Simulation summary

Zr2UNa2S6 [C2/m, No. 12]
functional: r2SCAN
magnetisation: 0.16 T
spin polarisation at Fermi level: 9 %

Cr2ScAgO7 [C2, No. 5]
functional: r²SCAN+U
magnetisation: 0.16 T
spin polarisation at Fermi level: 100 %